First-principles data

ZnCr2F12 (R-3) by r2SCAN+U -> volume 12.4 Å³/atom